With rev-vdW-DF2//r2SCAN+rVV10, we obtain for the reaction Si-H* + BuPO3H2 → Si-O2P(OH)Bu* + H2 (BuPO3H2 = butylphosphonic acid) on Si(100)-(2×1) with two H per dimer, one on each dimer atom (surface cell area 1.18 nm²) (remark: r2SCAN+rVV10 missed its lab check on barriers) a ΔE‡ (from the adsorbed state) of 0.82 eV and an energy of the transition state with respect to the separated reactants of 0.17 eV.

With rev-vdW-DF2//r2SCAN+rVV10, we obtain for the etch step (*O)2SiF2 + Cl(g) → (*O)SiClF2 + *O• (Cl• breaking the Si-O back bond, from the Si side; once the site has reacted with 1 HF) on amorphous SiO2 with 4.1 F per nm² (at a site where one Si atom starts bonded to F at 1.56, F at 1.57, O at 1.60, O at 1.60 Å, 1.45 nm² cell) (remark: r2SCAN+rVV10 missed its lab check on barriers; one patch of a glass that a learned potential made; one site of one small amorphous model; semilocal DFT tends to lower or remove radicals' barriers; the surface is metastable, as it has a lower form) a ΔE‡ relative to the adsorbed state of 1.11 eV, an energy barrier for the back reaction of -0.03 eV and an overall activation energy, taken as the largest climb from any state to a later one of 1.14 eV.

Calculations on the etch step (*N)2SiF2 + HF(g) → (*N)SiF3 + *NH (HF breaking the Si-N back bond; once the site has reacted with 1 HF) on amorphous Si3N4 surface terminated with 4.3 NH2 and 4.3 NH per nm² (reacting Si: initial d(Si-F) = 1.59, 1.61 Å, d(Si-N) = 1.73, 1.75 Å, 1.73 Å bond broken, 1.16 nm² supercell) with HSE06-D3(BJ)//r2SCAN+rVV10 with a ωB97M-V cluster correction (remark: r2SCAN+rVV10 missed its lab check on barriers; its edge-sharing tetrahedra may be unusually reactive; one patch of a glass that a learned potential made; one site of one small amorphous model; the surface is metastable, as it has a lower form) yield an intrinsic activation barrier (referenced to the adsorbed reactants) of 1.29 eV, an energy of the transition state with respect to the infinitely separated reactants of 0.91 eV and an energy barrier for the reverse reaction of 1.04 eV.

Calculations on the etch step (*Ge)(*GeH)(*Si)Si(OH) + HF(g) → (*GeH)(*Si)SiF(OH) + *GeH (HF breaking the Si-Ge back bond) on dimer-reconstructed (100) face of Si0.5Ge0.5 with OH bound to each dimer's silicon atom and H to its germanium partner, alternating sides along the row (1.22 nm² surface cell, reaction at Si breaking its 2.39 Å bond, initial-state bond distances 1.66 Å (O), 2.36 Å (Si), 2.39 Å (Ge) and 2.47 Å (Ge)) with HSE06-D3(BJ)//r2SCAN+rVV10 (remark: r2SCAN+rVV10 missed its lab check on barriers; one random arrangement of the alloy) yield an intrinsic activation barrier (referenced to the adsorbed reactants) of 1.89 eV, an energy of the transition state with respect to the infinitely separated reactants of 1.23 eV and an energy barrier for the reverse reaction of 1.80 eV.